DFT results

With RPBE, we obtain for cobalt cluster (n = 6) on a bare TaN(100) substrate in the distorted cubic phase (putative global minimum, unreacted with the surface) (remark: the same calculation in r2SCAN+rVV10 missed its lab check; a soft, vacancy-free slab, unlike the real crystal) an energy gain per atom on clustering of isolated adatoms (positive if clustering is favourable) of 0.79 eV, a single-atom removal energy, referenced to an isolated adatom on the surface of 1.10 eV, an energy per atom relative to the bulk metal of 1.05 eV, a cluster binding energy per atom with respect to atoms in vacuum (> 0 if bound) of 3.30 eV, a dissociation energy into adsorbed 4-atom and 2-atom clusters of 1.70 eV and a dissociation energy into adsorbed 3-atom and 3-atom clusters of 1.87 eV.

With PBEsol, we obtain for a 6-atom Ti cluster on Ta(110) (lowest form found, unreacted with the surface) (remark: the same calculation in r2SCAN+rVV10 missed its lab check) an energy gain per atom on clustering of isolated adatoms (positive if clustering is favourable) of 0.45 eV, a single-atom removal energy, referenced to an isolated adatom on the surface of 0.42 eV, an energy per atom relative to the bulk metal of 0.05 eV, a cluster binding energy per atom with respect to atoms in vacuum (> 0 if bound) of 5.78 eV, a dissociation energy into adsorbed 4-atom and 2-atom clusters of 0.60 eV and a dissociation energy into adsorbed 3-atom and 3-atom clusters of 0.56 eV.

With HSE06+D3(BJ)//r²SCAN+rVV10, we obtain for a 6-atom Nb cluster on monolayer MoS2 (lowest form found, unreacted with the surface) (remark: the same calculation in r2SCAN+rVV10 missed its lab check) an energy gain per atom on clustering of isolated adatoms (positive if clustering is favourable) of 1.91 eV and a cluster binding energy per atom with respect to atoms in vacuum (> 0 if bound) of 4.77 eV.

Calculations on a 3-atom Ru cluster on Si(100)-(2×1), with one Cl on each dimer atom (lowest form found, including any reaction with the surface) with r²SCAN+rVV10 (remark: this method missed its lab check; an atom lies within the surface; it reacts with the surface, and a lower structure may well be missing) yield an energy gain per atom on clustering of isolated adatoms (positive if clustering is favourable) of 0.68 eV, an energy per atom relative to the bulk metal of 1.34 eV and a cluster binding energy per atom with respect to atoms in vacuum (> 0 if bound) of 5.33 eV.

Calculations on bismuth cluster (n = 2) on a graphene support (putative global minimum, unreacted with the surface) with PBEsol (remark: the same calculation in r2SCAN+rVV10 missed its lab check) yield an energy gain per atom on clustering of isolated adatoms (positive if clustering is favourable) of 1.54 eV, a single-atom removal energy, referenced to an isolated adatom on the surface of 3.09 eV and a cluster binding energy per atom with respect to atoms in vacuum (> 0 if bound) of 1.58 eV.

Calculations on an adsorbed manganese cluster of 6 atoms on clean monoclinic HfO2(-111) (putative global minimum, unreacted with the surface) with rev-vdW-DF2 (remark: the same calculation in r2SCAN+rVV10 missed its lab check; rests on an intact structure that is metastable against reacting with the surface; the program warned about an electronic state; a cluster changed between flat and heaped in this method; the flat form isn't level) yield an energy gain per atom on clustering of isolated adatoms (positive if clustering is favourable) of 1.06 eV and a single-atom removal energy, referenced to an isolated adatom on the surface of 1.68 eV.

With PBEsol, we obtain for a cluster of 5 Ag atoms on the bare TiN(100) surface (putative global minimum, unreacted with the surface) (remark: the same calculation in r2SCAN+rVV10 missed its lab check; a larger cell may hold a lower, longer shape) an energy gain per atom on clustering of isolated adatoms (positive if clustering is favourable) of 0.64 eV, a single-atom removal energy, referenced to an isolated adatom on the surface of 0.88 eV, an energy per atom relative to the bulk metal of 0.98 eV, a cluster binding energy per atom with respect to atoms in vacuum (> 0 if bound) of 2.11 eV and a dissociation energy into adsorbed 3-atom and 2-atom clusters of 1.45 eV.

With rev-vdW-DF2, we obtain for a 4-atom Mo cluster on α-cristobalite SiO2(101) with 4.9 NH2 per nm² (lowest form found, unreacted with the surface) (remark: the same calculation in r2SCAN+rVV10 missed its lab check; the surface is metastable, as it has a lower form) an energy gain per atom on clustering of isolated adatoms (positive if clustering is favourable) of 3.03 eV, an energy per atom relative to the bulk metal of 3.23 eV, a cluster binding energy per atom with respect to atoms in vacuum (> 0 if bound) of 3.53 eV and a dissociation energy into adsorbed 2-atom and 2-atom clusters of 2.73 eV.

With PBEsol, we obtain for Mo4/Ir(111) (putative global minimum, unreacted with the surface) (remark: the same calculation in r2SCAN+rVV10 missed its lab check; rests on an intact structure that is metastable against reacting with the surface) an energy gain per atom on clustering of isolated adatoms (positive if clustering is favourable) of 0.36 eV, a single-atom removal energy, referenced to an isolated adatom on the surface of 0.30 eV, an energy per atom relative to the bulk metal of 0.92 eV, a cluster binding energy per atom with respect to atoms in vacuum (> 0 if bound) of 6.20 eV and a dissociation energy into adsorbed 2-atom and 2-atom clusters of 1.52 eV.

With HSE06+D3(BJ)//r²SCAN+rVV10, we obtain for the α-Al2O3(0001)-supported Pd_2 cluster (bare support) (putative global minimum, unreacted with the surface) (remark: the same calculation in r2SCAN+rVV10 missed its lab check; the flat form isn't level) an energy gain per atom on clustering of isolated adatoms (positive if clustering is favourable) of 0.19 eV, a single-atom removal energy, referenced to an isolated adatom on the surface of 0.39 eV and a cluster binding energy per atom with respect to atoms in vacuum (> 0 if bound) of 1.74 eV.

With PBEsol, we obtain for a 4-atom In nanocluster on Ru(0001) with O occupying 25% of the hcp hollows in a (2×2) superstructure (putative global minimum, unreacted with the surface) (remark: the same calculation in r2SCAN+rVV10 missed its lab check) an energy gain per atom on clustering of isolated adatoms (positive if clustering is favourable) of 0.11 eV, a single-atom removal energy, referenced to an isolated adatom on the surface of -0.01 eV, a cluster binding energy per atom with respect to atoms in vacuum (> 0 if bound) of 3.21 eV and a dissociation energy into adsorbed 2-atom and 2-atom clusters of 0.01 eV.

Calculations on Mo_4 cluster on 1L-WS2 (putative global minimum, unreacted with the surface) with PBEsol (remark: the same calculation in r2SCAN+rVV10 missed its lab check) yield an energy gain per atom on clustering of isolated adatoms (positive if clustering is favourable) of 2.48 eV, a single-atom removal energy, referenced to an isolated adatom on the surface of 3.94 eV, an energy per atom relative to the bulk metal of 3.13 eV, a cluster binding energy per atom with respect to atoms in vacuum (> 0 if bound) of 3.98 eV and a dissociation energy into adsorbed 2-atom and 2-atom clusters of 4.10 eV.

Calculations on a cluster of 2 Ag atoms on the bare TaC(100) surface (putative global minimum, unreacted with the surface) with PBEsol (remark: the same calculation in r2SCAN+rVV10 missed its lab check) yield an energy gain per atom on clustering of isolated adatoms (positive if clustering is favourable) of 0.27 eV, a single-atom removal energy, referenced to an isolated adatom on the surface of 0.54 eV, an energy per atom relative to the bulk metal of 1.00 eV and a cluster binding energy per atom with respect to atoms in vacuum (> 0 if bound) of 2.09 eV.

With rev-vdW-DF2, we obtain for a 3-atom Ir cluster on bare bixbyite In2O3(111) (minimum-energy geometry found, adsorbate–surface reaction allowed) (remark: the same calculation in r2SCAN+rVV10 missed its lab check; it reacts with the surface, and a lower structure may well be missing) an energy gain per atom on clustering of isolated adatoms (positive if clustering is favourable) of 0.86 eV, an energy per atom relative to the bulk metal of 2.03 eV and a cluster binding energy per atom with respect to atoms in vacuum (> 0 if bound) of 5.68 eV.

Calculations on a cluster of 2 Mo atoms on Si0.5Ge0.5(100)-2×1 whose dimer atoms are all singly H-terminated (minimum-energy geometry found, adsorbate–surface reaction allowed) with PBEsol (remark: the same calculation in r2SCAN+rVV10 missed its lab check; an atom lies within the surface; includes the cost of raising sunken adatoms to the surface; it reacts with the surface, and a lower structure may well be missing) yield an energy gain per atom on clustering of isolated adatoms (positive if clustering is favourable) of 1.04 eV.

With HSE06+D3(BJ)//r²SCAN+rVV10, we obtain for Mo_2 cluster on 1L-MoTe2 (putative global minimum, unreacted with the surface) (remark: the same calculation in r2SCAN+rVV10 missed its lab check; an atom lies within the surface; includes the cost of raising sunken adatoms to the surface; rests on an intact structure that is metastable against reacting with the surface) an energy gain per atom on clustering of isolated adatoms (positive if clustering is favourable) of -1.67 eV and a single-atom removal energy, referenced to an isolated adatom on the surface of -3.34 eV.